Computed values

Formula; Symmetry; Case; Method; Result; experiment
Tl2WCl4Br2(0 0 1); C2/m, monoclinic; slab thickness = 11.4 Å; PBEsol; calculated band gap 0.00 eV; -
ordered SiSe0.75S0.25; C2, monoclinic; -; vdW-DF2; calculated band gap 0.00 eV; -
Sc2SbBi; P6_3/mmc, hexagonal; Y replacing Sc, substituted fraction x = 1/16; PBEsol; substitution energy -0.25 eV; -
GeO2; C2/m; (001) surface, 19.6 Å film; HISS; calculated smallest direct gap 5.747 eV; bulk GeO2 (rutile, P42/mnm): band gap 4.68 eV